First-principles data

Formula & Symmetry & Case & Theory & Remark & Result \\
\hline
orthorhombic SnSiGe$_2$O$_8$ & Pmmm & - & PBEsol & - & hole mass (harmonic mean over directions) 1.448 m_e; highest zone-centre vibration of the computed cell 882.3 cm⁻¹; energy of mixing from SnSi3O8 and SnGe3O8 in the Pmmm structure 32.20 meV/atom \\
2H-WSSe & - & 2D form, 3 ML & PBE+D3(BJ) & - & hole mass (harmonic mean over directions) 1.003 m_e \\
trigonal SnGe$_2$SeTe$_2$ & P3m1 & - & r2SCAN & doubtful & hole mass (harmonic mean over directions) 0.118 m_e \\
monoclinic Sb$_6$SSe$_2$Te$_6$ & Cm & 2D form, 1L & PBE+D3(BJ) & - & hole mass (harmonic mean over directions) 0.311 m_e \\
hexagonal gallium(II) sulfide & - & 2D form, 2 ML & PBEsol+D3 & doubtful & hole mass (harmonic mean over directions) 4.375 m_e \\
KNaZn2F6 & Fm-3m & - & PBE & doubtful & hole mass (harmonic mean over directions) 1.137 m_e \\
cubic Cs$_4$Cd$_3$PbBr$_{12}$ & Im$\bar{3}$m & - & PBEsol & - & hole mass (harmonic mean over directions) 0.496 m_e; energy of mixing from CsPbBr3 and CsCdBr3 in the Pm-3m structure -4.551 meV/atom \\
NaLi5CdCl8 & Immm & - & PBE & doubtful & hole mass (harmonic mean over directions) 1.778 m_e \\
rhombohedral ScLaBiFeO$_6$ & R3 & - & r2SCAN+rVV10 & not the ground state; doubtful & hole mass (harmonic mean over directions) 1.891 m_e \\
rhombohedral InGaSe$_3$ & R3m & - & r2SCAN+rVV10 & - & hole mass (harmonic mean over directions) 0.691 m_e \\
monoclinic In$_3$Ga$_3$Se$_5$Te & Cm & - & r2SCAN+D3(BJ) & - & hole mass (harmonic mean over directions) 0.260 m_e \\
monoclinic Bi$_3$SbS$_4$Br$_4$ & Pm & - & PBE+D3 & - & hole mass (harmonic mean over directions) 1.053 m_e \\
monoclinic SiGe$_3$O$_8$ & C2 & - & PBEsol & - & hole mass (harmonic mean over directions) 2.724 m_e; energy of mixing from SiO2 and GeO2 in the P41212 structure 7.198 meV/atom \\
orthorhombic Cs$_2$PdPt$_2$Se$_4$ & Fmmm & - & rev-vdW-DF2 & - & hole mass (harmonic mean over directions) 0.803 m_e; energy of mixing from Cs2Pd3Se4 and Cs2Pt3Se4 in the Fmmm structure -3.410 meV/atom \\
monoclinic WMoSe$_3$Te & P2/m & - & PBE & - & hole mass (harmonic mean over directions) 1.089 m_e \\
Mg2SnSiN4 & I-4 & - & PBEsol & - & hole mass (harmonic mean over directions) 1.062 m_e; shear modulus (Hill average) 76.65 GPa; Young's modulus (Hill average) 196.9 GPa; elastic constant C11 226.8 GPa; elastic constant C12 103.3 GPa \\